Simulation summary

| Compound | Space group | Method | Result |
|---|---|---|---|
| terbium gallium garnet (Ga5Tb3O12) | - | r²SCAN | volume 12 Å³ per atom |
| AgCuBaSb2 | P4/nmm, tetragonal | r2SCAN+rVV10 | electrons per atom (filled shells, Ba 5p) 6.0; band centre from the Fermi level (filled shells, Ba 5p) -13.53 eV; electrons per atom (filled shells, Cu 3d) 9.8; band centre from the Fermi level (filled shells, Cu 3d) -3.13 eV; electrons per atom (filled shells, Ag 4d) 9.9; band centre from the Fermi level (filled shells, Ag 4d) -4.73 eV |
| MgBa3H8 | P6_3mc, hexagonal | r²SCAN | computed least direct gap 3.44 eV |
| MnAgCsCl6 | P312, trigonal | HSE | sizes of the largest moments within atomic spheres (Mn) 4.36 μB; sizes of the largest moments within atomic spheres (Ag) 0.57 μB; sizes of the largest moments within atomic spheres (Cl) 0.16 μB |
| ScCmSe3 | Cmcm, orthorhombic | r²SCAN | formation energy -2.0 eV per atom |
| RhPt3Se8 | R-3m, rhombohedral | r2SCAN+rVV10 | permittivity at 633 nm (ε1) 15; permittivity at 633 nm (ε2) 13 |
| Al12PdCa2 | P4/nbm, tetragonal | r²SCAN | formation energy -0.3 eV per atom |
| La6GeP2Te3 | C2/m | r2SCAN+rVV10 | mean Bader charge (La) 1.60 e; mean Bader charge (Ge) -1.89 e; mean Bader charge (P) -1.85 e; mean Bader charge (Te) -1.33 e |
| Sc3La | Imm2, orthorhombic | r²SCAN | formation energy 0.1 eV per atom |
| AuGdSe2 | P-42_1m, tetragonal | r²SCAN | electron density of states mass 0.23 m_e; effective density of conduction states at 300 K 2.8e+18 per cm³; distance to the next conduction band of its spin 0.85 eV; hole mass 0.67 m_e; hole density of states mass 0.86 m_e; effective density of valence states at 300 K 2e+19 per cm³ |
| Mg2PuSb2 | P-3m1, trigonal | r2SCAN+rVV10 | volume 28 Å³ per atom |
| ordered Sr1.5Ca0.5Mg | P4/mmm, tetragonal | r²SCAN | plasma frequency 3.65 eV; rms Fermi velocity 4.60 ×10⁵ m/s; resistivity times mean free path 18.7 ×10⁻¹⁶ Ω m²; lowest plasma frequency 3.34 eV; highest plasma frequency 3.79 eV; resistivity times mean free path along best axis 17.9 ×10⁻¹⁶ Ω m² |